DFT results

Formula & Space group & Case & Method & Remark & Computed band gap [eV] & expt. \\
\hline
VHf$_3$NbC$_5$ & - & (010)-cut slab, with a thickness of about 9 Å, orientation given in the ordered crystal's own axes & HSE06 & - & 0.00 & - \\
TaNb$_2$MoAs$_4$ & P1 & - & HSE06 & - & 0.00 & - \\
CoNiAs & F-43m & (110) surface, 5.7 Å film & HSE06 & - & 0.00 & - \\
HfTiNi$_2$GaBi & Fdd2 & - & HSE06 & doubtful & 0.58 & - \\
AgGaSe$_2$ & P$\bar{4}$m2 & - & HSE06 & - & 0.93 & AgGaSe2 (I-42d): band gap = 1.8 eV \\
CoIn$_8$ & P$\bar{6}$2m & (10$\bar{1}$0)-oriented surface, 13.5 Å thin film & HSE06 & - & 0.00 & - \\
CoAuCuSn3 & P-3m1 & (10-10) surface, 7.0 Å film & HSE06 & - & 0.00 & - \\
CaPd$_4$Ge$_2$ & P4$_2$/mnm & (001)-oriented surface, 7.7 Å thin film & PBEsol & - & 0.00 & - \\